First-principles data

Within PBEsol ΔSCF on r2SCAN+rVV10 geometries, a Sn atom (in C6H18N3Sn; bonded to 3 N, and to 3 Cu of the surface) of reacted Sn(NMe2)4 (split into C6H18N3Sn (on Cu) and C2H6N (on Cu)) on bare Cu(111) (coverage 0.67 per nm²) (remark: its lab check passed, but had no case like this; its calibration, in a metal, may not carry over; other products may be lower) is found to have a Sn 3d5/2 BE (vs. E$_F$, one-point calibration to experiment) of 485.32 eV.

The reaction Si-O + H2S → Si-SH + H-O of one molecule with one Si-O bond in Si$_{32}$C$_{16}$O$_{48}$H$_{32}$ model of organosilicate glass (SiCOH) in which one bridge in four is CH$_2$ (at one 1.62 Å bond picked for a low product, with the attacked Si bonded to 4 O, and the leaving O to 2 Si at an angle of 131° to the bond) was studied in r2SCAN on r2SCAN+rVV10 geometries (remark: barely checked against measurements; the glass is a bond-switching model; probably about 0.2 eV too low, to judge by coupled cluster on molecules), where its energy of the activated complex relative to the free gas and the bare glass equals 2.69 eV and its transition-state energy above the molecule's lowest state beside the bond equals 2.83 eV.

A Zn atom (bonded to 4 O and 1 H; to 4 O without the defect; 2.03 Å from the defect) at an O vacancy holding one H (charge +1; as H on metal; the missing O was bonded to 2 Ga and 1 Zn; nearest metals Ga at 1.7 Å, Ga at 1.7 Å, Zn at 2.6 Å, Ga at 3.5 Å and Zn at 3.5 Å) in amorphous In-Ga-Zn oxide (In:Ga:Zn = 2:3:1) was studied in DFT (r2SCAN) (remark: such values missed their lab check; a learned potential made the glass; includes a lasting rearrangement of the glass), where its ⁶⁷Zn quadrupolar coupling constant C_Q equals -17.0 MHz and its asymmetry parameter η of the electric field gradient tensor equals 0.80.

Within r2SCAN with a full core hole, an O atom (neighbours Ga at 1.83 Å (which has 4 O), Ga at 1.90 Å (5 O), Zn at 1.92 Å (4 O)) in a-In–Ga–Zn–O with cation ratio In:Ga:Zn = 1:2:1 (defect-free, quenched sample 5, 1 eV broadening, energy scale calibrated to ZnO's measured peak) (remark: not checked against measurements; a learned potential made the glass) is found to have an O K-edge σ$_{abs}$ at peak 1 of 3 of 0.93 Mb, a σ$_{abs}$ at O K-edge peak 2 of 3 of 1.06 Mb and an O K-edge XANES peak cross-section (peak 3 of 3) of 0.44 Mb.

Within RPBE//rev-vdW-DF2, SiH$_3$CH$_3$* → CH$_3$* + SiH$_3$* on Cl-precovered, Si-terminated NiSi$_2$(111) (9.5 Cl/nm²) (1.15 nm² cell) (remark: the surface itself rearranges; the barrier may be too high, as the path starts above the reactants' lowest state; the layer rearranges into a higher form than its reference, and a lower one may exist; the reactant is unbound in this method, so this means little) is found to have a reaction barrier measured from the adsorbed reactant of 4.33 eV.

A C substitutional complexed with an O interstitial defect in Ge (at the measured lattice, charge 0, Cs symmetry, local vibrational mode: the 3rd highest of 5) was studied in DFT-PBEsol, where its ω$_{harm}$ (64-site cell, 1 k-point) equals 516 cm^-1.

hexagonal wurtzite Al$_{0.75}$Sc$_{0.25}$N with 2.08% anion-site P doping (stress-free, one quasi-random Al36Sc12PN47 cell) was studied in HSE06 on r2SCAN+rVV10 geometries (remark: this method missed its lab check), where its calculated E$_g$ (counting any defect levels) equals 4.0 eV.

Within DFT (r2SCAN), an O atom (bonded to 1 In, 1 Ga and 1 Zn; 3.19 Å from the defect) at an O vacancy holding one H (charge +1; as H on metal; the missing O was bonded to 2 In and 1 Ga; nearest metals In at 2.0 Å, Ga at 2.0 Å, In at 2.1 Å, Ga at 3.2 Å and Zn at 3.6 Å) in a-In–Ga–Zn–O with cation ratio In:Ga:Zn = 2:1:2 (remark: such values missed their lab check; a learned potential made the glass; includes a lasting rearrangement of the glass; the sign means little, as η is near 1) is found to have a ¹⁷O quadrupole coupling constant (C_Q) of 4.56 MHz and an asymmetry parameter η of the electric field gradient tensor of 0.91.